Calculated properties

Compound  Space group  Case  Functional  Remark  Result  lab value
trigonal Al3Zn2  P-3m1  neutral point defect Zn_{Al} (next to 6 Al and 6 Zn), 35-atom supercell  HSE12  -  DOS near EF (about ±0.4 eV) 0.310 states/eV per atom  -
MAX-phase AlHf2C  -  -  r²SCAN  -  cell length a 3.265 Å; c-axis lattice parameter 14.34 Å; mass density 9.937 g/cm3; average nearest-neighbour interatomic distance 2.446 Å; shortest interatomic contact 2.261 Å  a = 3.28, c = 14.36 Å, density 9.94 g/cm³ (theoretical density from lattice parameters)
tetragonal Ag2Pd5Te  I4mm  point defect Se_{Te}, sublattice concentration 1/4  HSE06  doubtful: it includes the strain energy of another functional's geometry  energy of substitution 0.86 eV  -
tetragonal Al2Mg6Ba  P4/mmm  point defect Au_{Mg} (14-fold site), dopant: Au, 2.08%  HSEsol  -  DOS near EF (about ±0.4 eV) 0.371 states/eV per atom  -